First-principles data

1. TeGeO4 [Cmmm]: DFT-PBE hole mass (harmonic mean over directions) 0.555 m_e
2. SbNbC2, 2D sheet, +2.4% uniaxial strain in its plane, at right angles to a shortest lattice vector, other dimensions held: DFT (LDA) hole mass (harmonic mean over directions) 0.690 m_e
3. matlockite-type BaFCl [P4/nmm]: optB88-vdW hole mass (harmonic mean over directions) 1.705 m_e
4. TiF2Cl2 [Cmmm], +1% biaxial strain in the (010) plane: DFT-r2SCAN (remark: doubtful) hole mass (harmonic mean over directions) 1.531 m_e
5. Si8CGe7 [C2], -0.75% biaxial strain in the (001) plane: GFN1-xTB (tight binding) (remark: doubtful: the gap is so narrow that the bands may be inverted) hole mass (harmonic mean over directions) 0.258 m_e
6. WMoTe4 [P-6m2], +1.5% biaxial strain in the (0001) plane, other dimensions held: optB88-vdW hole mass (harmonic mean over directions) 1.214 m_e, energy relative to the unstrained cell 5.604 meV/atom, mean in-plane stress, positive in tension 2.136 GPa
7. Ge5Si7 [P3m1]: DFT-PBE hole mass (harmonic mean over directions) 0.132 m_e
8. Cd3ZnS2Se2 [Cmm2]: DFT-PBEsol hole mass (harmonic mean over directions) 0.231 m_e
9. TiSi2O6 [C222]: DFT-PBEsol hole mass (harmonic mean over directions) 2.113 m_e
10. cubic PbHfO3 [Pm-3m]: TPSS (remark: doubtful) hole mass (harmonic mean over directions) 0.474 m_e
11. Li2BiNbO6 [R3], -0.5% biaxial strain in the (0001) plane: DFT-PBEsol (remark: doubtful) hole mass (harmonic mean over directions) 2.429 m_e
12. alpha-lithium gallium oxide, +2.4% uniaxial strain along [11-20], other dimensions held: WC hole mass (harmonic mean over directions) 1.576 m_e